First-principles data

compound	space group	method	remark	result
Ga5N4P	R3m	DFT (LDA)	-	calculated energy gap 0.0 eV
RuCuAl	I4mm	DFT-PBEsol	-	intraband plasma energy for polarisation parallel to the c axis 4.245 eV; direction-averaged resistivity scaling figure of merit (ρ_0λ) 7.600 10⁻¹⁶ Ω m²; resistivity–mean free path product in the basal plane 6.363 10⁻¹⁶ Ω m²; c-axis resistivity scaling figure of merit (ρ_0λ) 12.44 10⁻¹⁶ Ω m²; Poisson's ratio ν_H in the Hill approximation 0.341; longitudinal wave speed c_L in a polycrystal 5.809 km s⁻¹
Cu2AlGaCl8	C2	Hartree-Fock	doubtful: it relaxed to a cell whose proportions differ from the given one's by over 8%	calculated energy gap 12.8 eV
KLiCdSe2	P3m1	DFT-r2SCAN	-	κ_l,avg (300 K) 1.942 W/(m·K); lattice thermal conductivity κ_⊥ (normal to c) at 300 K 2.348 W/(m·K); lattice thermal conductivity κ_L along c at 300 K 1.129 W/(m·K); average κ_L at 300 K (isotopically pure) 1.967 W/(m·K)
Nb4Ru	Fmmm	DFT-HSE06	-	mean atomic volume 17 Å^3/atom
Pt5Ag3	R-3m	DFT-r2SCAN	-	D(E) averaged from about 0.2 eV below to about 0.2 eV above E_F 0.641 states/eV per atom
BaSrRh4Ge2As2	Amm2	DFT (LDA)	-	D(E) averaged from about 0.4 eV below to about 0.4 eV above E_F 0.477 states/eV per atom
Ba2AgSi	R3m	DFT-r2SCAN	-	mean atomic volume 41 Å^3/atom